Simulation summary

Formula; Symmetry; Theory; Main component V_zz of the copper EFG tensor [10²¹ V/m²]; EFG asymmetry parameter η at Cu; ⁶³Cu nuclear quadrupole resonance frequency [MHz]; C_Q(⁶³Cu) [MHz]
Y3CuO6; Cmmm, no. 65; r²SCAN+rVV10; -11.51; 0.09; 30.66; 61.23
RaCuP; P63/mmc, no. 194; r²SCAN+rVV10; 13.34; 0.00; 35.48; 70.95